Calculated properties

| Compound | Space group | Case | Theory | Result |
|---|---|---|---|---|
| CaBe2As2 | P-3m1 | (11-20) surface, 9.5 Å film | DFT-HSE06 | calculated band gap 1.60 eV |
| WSiC₂ | #186 | Bi_Si defect, 1/8 substitution | r2SCAN+D3(BJ)-ATM+SOC | density of states within about 0.4 eV of the Fermi level 0.358 states/eV per atom |